r2SCAN+rVV10 gives the CsBaTaO4(001) surface (space group P4/nmm, no. 129) an E_vac − E_VBM of 3.34 eV.

r²SCAN predicts that the Ga2SiO4(110) surface (space group Pna2_1, no. 33) has an E_vac − E_VBM of 6.00 eV.